{"formula": "NiPtSi2", "sg": "Pmn2_1, #31", "xc": "r²SCAN", "ρ [g/cm3]": 9.47, "signed distance to the hull of all other phases (positive above) [meV atom⁻¹]": 21, "crystal binding energy relative to isolated atoms [eV/atom]": 5.49, "density of states at the Fermi level [per eV per atom]": 0.26}
{"formula": "Ag4F3", "sg": "P-3m1, #164", "xc": "r²SCAN+rVV10", "magnetic moment per atom [Bohr magnetons per atom]": 0.0}
{"formula": "SrHgO2", "sg": "R-3m", "xc": "r²SCAN", "ρ [g/cm3]": 6.58, "signed distance to the hull of all other phases (positive above) [meV atom⁻¹]": -161, "crystal binding energy relative to isolated atoms [eV/atom]": 3.84}
{"formula": "CaTiSiO5", "sg": "C2/c, #15", "xc": "r²SCAN", "bulk elastic modulus [GPa]": 136, "measured": "bulk modulus = 131.4 GPa (titanite structure, A2/a, isothermal, high-pressure phase, fit to data above 3.6 GPa, K' fixed at 4, high-pressure X-ray diffraction)"}
{"formula": "CsLiNi12Sb2O18", "sg": "P1, #1", "xc": "r²SCAN+U", "mean atomic volume [Å^3/atom]": 12}
{"formula": "KCa2Y2ZrSb2Te2Br", "sg": "P4/nmm", "xc": "LDA", "ΔEf [eV/atom]": -1.4}
{"formula": "Li2TiN2", "sg": "P-3m1, #164", "case": "v_N[0]", "xc": "r²SCAN+D4", "total magnetic moment change ΔM upon vacancy formation [μ_B]": 0.00}
{"formula": "KNaSbAsF10", "sg": "P1, #1", "xc": "r²SCAN+rVV10", "self-trapping energy for holes [eV]": 1.61, "separation between the STH level and the top of the valence band [eV]": 3.39}
{"formula": "C14 Laves phase ThTc2", "xc": "r²SCAN", "bulk elastic modulus [GPa]": 171}
{"formula": "Ti14Ge3N12", "sg": "P-6m2, #187", "xc": "r²SCAN, with faces that a learned potential relaxed and DFT didn't", "E_f (5 nm NP, from slabs relaxed by MLIP, not DFT) [eV/atom]": -1.500}
{"formula": "Sc5Hf3Hg3B12N", "sg": "P3m1, #156", "xc": "r²SCAN", "⟨γ⟩_Wulff [J/m²]": 1.09, "Wulff area fraction of the main facet family [%]": 66, "equilibrium crystal shape (ECS) flatness": 4.32, "elongation ratio of the Wulff shape": 1, "E_f of a 5 nm nanoparticle [eV/atom]": -0.790}
{"formula": "Cs8Zr4Ti12O35Te", "sg": "P1", "xc": "r²SCAN", "shear modulus [GPa]": 26, "elastic modulus [GPa]": 66}